- Nb3ZnC [Cmcm]: r²SCAN electronic density of states at the Fermi level N(E_F) 0.59 per eV per atom
- SrFeGa4 [Pmma, #51]: r²SCAN electronic density of states at the Fermi level N(E_F) 0.37 per eV per atom
- La2MgPd3Sb4 [P-4m2, #115]: r²SCAN electronic density of states at the Fermi level N(E_F) 0.28 per eV per atom
- Ba2Ga2Ge [C2/m, #12]: r²SCAN electronic density of states at the Fermi level N(E_F) 0.43 per eV per atom